In5As3S3 (space group Cm) / DD-r2SCANH with spin-orbit coupling / energy by which the lowest direct gap exceeds the band gap with the DD-r2SCANH functional 0.00 eV
monoclinic Br8K2Sr3 (space group C2) / HSE06 / computed band gap 5.6 eV
(102) tetragonal Ag2GeHgSe4 surface (space group I-42m) / r²SCAN (remark: on (102), next to Ge and Se) / energy barrier for dissociating gaseous H2 on the surface (r²SCAN) 0.84 eV / H2 dissociation TS energy (r2SCAN) 0.84 eV / adsorption energy ΔE_ads of H2 dissociated into neighboring fragments, calculated with r2SCAN -0.24 eV
monoclinic P5Y (space group P2_1/m) / DD-r2SCANH with spin-orbit coupling / energy by which the lowest direct gap exceeds the band gap with the DD-r2SCANH functional 0.66 eV
Sc3GeS2 (space group Immm) / r2SCAN+rVV10 / crystal density 4.03 g/cm3 / formation energy with respect to competing phases -9 meV/atom / cohesive energy of the solid 5.60 eV/atom / DOS at EF 0.29 per eV per atom
orthorhombic IrMo16Ni31 (space group Fmm2) / r²SCAN / ΔEf 0.0 eV/atom
monoclinic Cu2HgSSe3Si (space group Cm) / HSE06 / average volume per atom 22 Å³ per atom
orthorhombic O4ScTa (space group Pbcn) / r²SCAN / bulk modulus B0 219 GPa